Computed values

α-cristobalite SiO2(101) with 4.9 single silanols per nm², band of the O-H stretch of weakly hydrogen-bonded OH bonded to Hf and Si (one mode per cell) at the reacting site after the step Hf-O-H* + TiCl4 → Hf-O-TiCl3* + HCl (earlier: HfCl4 binds at O-H and loses Cl as HCl, then H2O replaces the grafted group's Cl with OH, releasing HCl (three times)), 1.6 nm² cell / rev-vdW-DF2 (remark: the product may have lower forms) / mean length of the stretching bonds 0.990 Å